- Zn4SeTe2S [Cm, No. 8]: DFT-LDA (remark: doubtful: it includes the strain energy of another functional's geometry) energy of formation -0.52 eV/atom